Compound; Symmetry; Theory; Heat of formation [eV atom⁻¹]
CsFeS2; I-42d; r2SCAN; -1.0
MgF2·5H2O; C2/c; r²SCAN+D3; -1.5
CuLa; Pm-3m; r2SCAN; -0.1
Os2Ta; Pnma; PBE; -0.2
Ni3(OH)2F4; Pmn21; r²SCAN+U; -1.8
Al2Li2MoRe; P4/nmm; r2SCAN; -0.2
half-Heusler CoHfSb; -; r2SCAN; -0.7
CaO3Sc; Pnma; r2SCAN; -3.0
OsPt2Sn3Zr3; P-62m; PBE; -0.7
Cs2F6HgPd; P4/mmm; r2SCAN; -2.2
RbF3; R-3m; PBE0; -1.3
CsBaBi; P4/nmm; PBE; -0.7
cubic indium zinc sulfide; -; HSE06+D3; -0.8
Bi2ZnO6; P-31m; r²SCAN+rVV10; -1.0
cadmium tellurate; I4_1md; r²SCAN+rVV10; -1.1
Mg3Se2Te; R3m; HSEsol; -1.3
Cl7Cs3Sr2; I4/mmm; HSE06; -2.4
MgAl2Se4; Fd-3m; HSEsol; -1.1
EuF6KLa; P-6; r2SCAN; -4.1
As4Cs2Ni2O11; P1; r²SCAN+U; -1.6
CrLaO6Sb; P2/c; r²SCAN+U; -2.5
CsNaSnSeS; Pnma; r²SCAN+rVV10; -1.1
NaHgAs; P63mc; r2SCAN; -0.3
LaNi3Zn2; P6/mmm; r2SCAN; -0.3